Calculated properties

Task: estimate the DFT (r2SCAN) result for HfZr2TaN4 [P3m1, #156].
Answer: electronic density of states near the Fermi level (within about 0.2 eV) 0.343 states/eV per atom